Simulation summary

Task: estimate the DD-PBE0 on HSE06 geometries result for the B-vacancy pair (B_Ga–V_Ga) in cubic gallium arsenide (charge -1, spin 1, about Cs symmetry, nucleus: As with 1 B at 2.16 Å and 3 Ga at 2.49 Å, 3.56 Å from the atom with the most spin).
Answer: eQV_zz/h at the ⁷⁵As nucleus 28.0 MHz and atomic spin population (Voronoi partitioning) 0.027 electrons